First-principles data

crystal & space group & case & functional & result \\
\hline
La4As3Se & P2/c & neutral As_Se, simulation box of 32 atoms & DFT-PBEsol & density of states N(E) averaged over approximately E_F ± 0.4 eV 0.252 states/eV per atom \\
In5N2P3 (010) & Cm & film thickness 5.8 Å & DFT (r2SCAN) & E_vac − E_CBM 4.34 eV \\